epsilon-FeSi-type NiSi, (001) face, t$_{film}$ = 11.2 Å by LDA => work function 4.9 eV; vs expt.: NiSi (Pnma): work function = 4.84 eV (approximate value)
SrZnBiSb (space group I4/mmm), (100) surface, 11.2 Å film by AM05 => work function 3.6 eV
YNi2Ga, (11-20) film, about 12 Å thick (on the ordered crystal's own axes), with Al for the outermost Ga by PBEsol => work function 4.2 eV
Ca$_{4}$PdPt$_{2}$ (space group R$\bar{3}$m), (0001) face, t$_{film}$ = 7.9 Å by MS1 => work function 2.4 eV
AgSe$_{5}$Sn$_{4}$ (space group I4/m), (110) face, t$_{film}$ = 6.5 Å by r2SCAN+SOC => work function 4.5 eV
Ba$_{2}$In (space group Pnma), (010) face, t$_{film}$ = 11.7 Å by LDA => work function 2.6 eV
Au$_{2}$Mg$_{3}$Zn$_{4}$ (space group C2/m), (010) face, t$_{film}$ = 4.3 Å by HSE06 => work function 3.9 eV
AlBa$_{2}$Pt$_{2}$ (space group R$\bar{3}$m), (10$\bar{1}$0) face, t$_{film}$ = 5.0 Å by PBEsol (remark: doubtful: the cells may differ in a second way, such as a distortion that only some of them made, so their differences needn't come from the stated change) => work function 2.7 eV